{"formula": "H_i in the interfacial region of SiO2 on Si(110)", "case": "4.4 Å into the amorphous SiO2 from interface 1, bonded to 1 O at charge +1, bonded to 1 Si at charge -1", "xc": "HISS", "remark": "one site in one model; shallow levels aren't counted; its rebonding leaves an atom further out short of a bond; its depth differs with its charge", "stable charge with the Fermi level at the VBM of Si [e]": 1, "stable charge with the Fermi level at the CBM of Si [e]": -1}